Calculated properties

HSE06+D3 predicts that Na2NiO2 (Cmc21) (remark: with a line 89% as strong at 516 cm⁻¹) has a dominant Raman peak frequency from the HSE06 hybrid functional of 154 cm-1. HSE06 gives MgHfF6 (R-3) a dominant Raman peak frequency from the HSE06 hybrid functional of 264 cm-1, an absolute Raman efficiency of the dominant line above 50 cm⁻¹ at the HSE06 level of 14.4 10⁻⁹ per cm and steradian, a HSE06 Raman efficiency summed over all non-longitudinal modes above 50 cm⁻¹ of 20.4 10⁻⁹ per cm and steradian, a fraction of the total integrated Raman intensity in the strongest peak (HSE06) of 70 % and a highest Γ-point phonon frequency without LO–TO splitting (HSE06) of 663 cm-1. HSE06 predicts that Hg3V2O8 (Cmce) (remark: with a line 83% as strong at 931 cm⁻¹) has a dominant Raman peak frequency from the HSE06 hybrid functional of 356 cm-1. HSE06 gives Cs2SmF5 (Pnma) (remark: relaxed again to an a axis 6% longer than its try's, with a line 98% as strong at 143 cm⁻¹) a dominant Raman peak frequency from the HSE06 hybrid functional of 450 cm-1. HSE06 predicts that pseudobrookite-type MgTi2O5 (remark: with a line 73% as strong at 632 cm⁻¹) has a dominant Raman peak frequency from the HSE06 hybrid functional of 159 cm-1. HSE06 predicts that NiTi2O5 (Cmcm) (remark: with a line 76% as strong at 607 cm⁻¹) has a dominant Raman peak frequency from the HSE06 hybrid functional of 185 cm-1. HSE06+D3 predicts that GaAlN2 (I-42d) (remark: with a line 95% as strong at 613 cm⁻¹) has a dominant Raman peak frequency from the HSE06 hybrid functional of 679 cm-1. HSE06 gives Ca3V2O8 (Cmce) (remark: with a line 73% as strong at 341 cm⁻¹) a dominant Raman peak frequency from the HSE06 hybrid functional of 892 cm-1.